With HISS+SOC, we obtain for tetragonal MgCd2Hg2S5(100) surface in I-4m2, tetragonal (4.1 Å thin film) an electron affinity of 3.60 eV.
Calculations on orthorhombic dicopper tin trisulfide(100) surface in Cmc2_1, orthorhombic (17.0 Å thin film) with DFT (r2SCAN) yield an electron affinity of 4.65 eV.
Calculations on a sheet of trigonal InGeS3 in P-31m, trigonal (1-layer slab) with r2SCAN+D3(BJ)-ATM yield an electron affinity of 4.40 eV.
Calculations on tetragonal MgBeZn2O4(100) surface in I-42m, tetragonal (4.4 Å thin film) with DFT (r2SCAN) yield an electron affinity of 4.96 eV.
With DFT (r2SCAN), we obtain for trigonal ScAl5N6(10-10) surface in P31m, trigonal (14.3 Å thin film) an electron affinity of 2.54 eV.
Calculations on a sheet of GaTeSiAs in P3m1 (1 layer) with r2SCAN+D3(BJ) (remark: doubtful) yield an electron affinity of 4.10 eV.
Calculations on monoclinic silver tellurite(001) surface in P2_1/c, monoclinic (10.8 Å thin film) with DFT (r2SCAN) yield an electron affinity of 3.22 eV.
Calculations on a sheet of orthorhombic ordered Sn0.5Ge0.5Te in Pmc2_1, orthorhombic (thickness of 3 layers) with DFT (LDA) (remark: doubtful) yield an electron affinity of 3.61 eV.
With GAM, we obtain for monoclinic Ga3AlSeTe5(010) surface in Cm, monoclinic (4.1 Å thin film) an electron affinity of 3.72 eV.
Calculations on a sheet of monoclinic HfSn3S4Se4 in Cm, monoclinic (1-layer slab) with HSE06+D3 yield an electron affinity of 5.60 eV.
Calculations on orthorhombic ordered Hg0.5Zn0.5Te(100) surface in Pmn2_1, orthorhombic (6.6 Å thin film) with DFT (r2SCAN) yield an electron affinity of 3.81 eV.
With DFT (r2SCAN), we obtain for a (010) film of ordered Hg0.75Zn0.25S (thickness: approx. 8 Å, indexing: ordered cell, substitution: Te for outermost S) an electron affinity of 3.98 eV.